In2SbBi (110) (I-42d), 4.7 Å thick by PET-OMAD-S (machine-learned potential) => surface energy 0.33 J/m2
Fe5B2 (100) (Cmmm), 5.8 Å thick by PBEsol => surface energy 3.26 J/m2
TiMnRh2 (P4/mmm), (110) surface, 6.5 Å film by PBEsol => surface energy 2.12 J/m2
HfPtSi2 (Pmn21), (010) surface, 17.1 Å film by MACE-MPA-0 (machine-learned potential) => surface energy 1.69 J/m2
CsIrS2 (11-20) (P63/mmc), 9.4 Å thick by MS1 (remark: doubtful: it includes the strain energy of another functional's geometry) => surface energy 0.55 J/m2
AgCu9 (100) (C2/m), 8.1 Å thick by r2SCAN+D4 (remark: doubtful: it includes the strain energy of another functional's geometry) => surface energy 2.10 J/m2
V2ZnN (11-20) (R-3m), 5.7 Å thick by r2SCAN => surface energy 2.40 J/m2
RbCdInCl6 (P312), (11-20) surface, 6.7 Å film by r2SCAN => surface energy 0.17 J/m2
Au2CuSn4 (110) (C2/m), 7.7 Å thick by PBEsol => surface energy 0.74 J/m2
Ag4Zn (C2/m), (100) surface, 9.5 Å film by r2SCAN+SOC (remark: doubtful: it includes the strain energy of another functional's geometry) => surface energy 1.12 J/m2
Au4Cu (101) (I4/mmm), 11.3 Å thick by rev-vdW-DF2 (remark: doubtful: it includes the strain energy of another functional's geometry) => surface energy 1.34 J/m2; vs measured: Cu0.2Au0.8 (alloy): mean surface energy 1.14 J/m² (1123 K)
ThPt2B2C (100) (I4/mmm), 3.8 Å thick by HSE06 (remark: doubtful: it includes the strain energy of another functional's geometry) => surface energy 1.96 J/m2
Mn4CuO8 (100) (C2/m), 3.8 Å thick by r2SCAN (remark: doubtful: it includes the strain energy of another functional's geometry) => surface energy 1.20 J/m2
Y2NO (R-3m), (11-20) surface, 10.2 Å film by HISS (remark: doubtful: it includes the strain energy of another functional's geometry) => surface energy 1.88 J/m2
SrSbO2Cl (010) (P21/m), 6.2 Å thick by PBEsol => surface energy 0.48 J/m2
CoCr2Se4 (C2/m), (001) surface, 16.3 Å film by r2SCAN => surface energy 1.24 J/m2